First-principles data

formula, space group, method, E_coh with spin-orbit coupling [eV per atom]
orthorhombic IrLi3H6, "Pnma, no. 62", r²SCAN, 3.04
IrPS, P213, r²SCAN, 5.10
MgTa2O6, Pbcn, r²SCAN, 6.89
Ca6PtO8, Fm-3m, r²SCAN, 5.45